compound & functional & remark & breaking Zr-C bond distance at the TS [Å] & magnitude of the TS imaginary frequency with the slab atoms held fixed [cm⁻¹] & q$_{Bader}$(ads) at the TS [e] & ZPE difference between transition state and initial state [eV] \\
\hline
reaction Zr(cyclo[C(CH2)CHCHCHCH])(CH3O)(MeCp)(CH3)* → Zr(CH3O)(MeCp)(CH3)* + cyclo[C(CH2)CHCHCHCH]* on Al-terminated D023-ZrAl3(110) & rev-vdW-DF2 & the saddle is mainly another motion than the bond's breaking & 2.45 & 58 & -1.54 & -0.05 \\